First-principles data

DFT-r2SCAN gives N on Se's site next to a vacancy of Se in zinc-blende ZnSe (F-43m) (charge +1, Cs symmetry) (remark: the structure may be metastable in r2SCAN) a ⟨d(N–Zn)⟩ (defect N, 4 neighbors, 64-site cell, 1 k-point) of 1.957 Å and a net spin magnetic moment of 0 Bohr magnetons.